| compound | space group | system | functional | remark | result |
|---|---|---|---|---|---|
| a-Ga-Zn-O (cation ratio Ga:Zn = 1:2) | - | Ga atom (with a share of the trapped electrons; neighbours O at 1.85, 1.91 and 1.99 Å; nearest metal Ga at 2.42 Å; 1.72 Å from the defect) at an O vacancy (charge 0; the missing O was bonded to 2 Ga and 2 Zn; nearest metals Ga at 1.6 Å, Ga at 1.7 Å, Zn at 2.6 Å, Zn at 2.8 Å and Zn at 3.3 Å) | r2SCAN | not checked against measurements; a learned potential made the glass; includes a lasting rearrangement of the glass; with the core hole its sign may differ | initial-state Ga 1s core-level binding energy shift relative to the Ga average in the defect-free film 0.20 eV; initial-state chemical shift of the Ga 1s XPS binding energy from the same atom's defect-free value -0.38 eV |
| bixbyite In2O3 | - | P_O, overall spin moment 1 μB when the defect charge is +2, 0 μB when it is +1 | HSE06 | it has rearranged away from the named sites; one charge is never the lowest (negative U); the host also self-traps holes; such energies were too low in their lab check | vertical optical emission energy, defect to valence band, charge +1 before capture 0.74 eV; E_abs for hole photoemission to the valence band from q = +2 (vertical) 2.39 eV |
| wurtzite AlN doped with 4.17% B on the cation sites | - | (0001) film, equibiaxial strain 0%, one SQS realization, cell contents Al46B2N48 | PBEsol | the same calculation in HSE06 missed its lab check | calculated band gap (counting any defect levels) 4.1 eV |
| gas-phase dissociative ionization e⁻ + Mg(OH)(OtBu) → Mg(OtBu)⁺ (rearranged) + OH + 2 e⁻ | - | - | PBE0-D3(BJ)//ωB97X-D3(BJ) | not checked against measurements | thermochemical threshold at 0 K 11.49 eV |
| single gas-phase pair of neutral Al and Pb atoms | - | lowest electronic state found, relative to the separated-atom limit | scalar-relativistic PBE0 | not checked against measurements; lacks spin-orbit coupling, which matters here | E_int at R = 1.6 Å 11.24 eV; E_int at R = 1.8 Å 4.314 eV; E_int at R = 2 Å 0.971 eV; E_int at R = 2.2 Å -0.870 eV; E_int at R = 2.4 Å -1.783 eV |
| amorphous InGaZnO4 (a-InGaZnO4) | - | Zn atom (bonded to 5 O; 2.60 Å from the defect) at interstitial H (charge +1; as a hydroxyl; nearest metals Ga at 2.3 Å, Ga at 2.4 Å, Zn at 2.6 Å, Zn at 2.6 Å and Ga at 2.9 Å) | HSE06 on r2SCAN geometries | such values missed their lab check; a learned potential made the glass | ⁶⁷Zn quadrupolar coupling constant C_Q -30.3 MHz |
| SiH3SiH2 adsorbed on the Ru(0001) surface precovered with 11.8 × 10^14 O atoms/cm² | - | A = 1.02 nm² | r2SCAN+rVV10//rev-vdW-DF2 | the same calculation in rev-vdW-DF2 missed its lab check on clean surfaces | energy of formation from SiH4(g) and H2(g) -1.22 eV |
| β-Si3N4 | P63/m | Fe_Si, charge -1, spin 5/2, about Cs symmetry, nucleus: Si with 4 N at 1.69 to 1.75 Å, 3.11 Å from the atom with the most spin, mean of 2 alike | PBEsol on HSE06 geometries | - | local spin population from Voronoi analysis 0.021 electrons |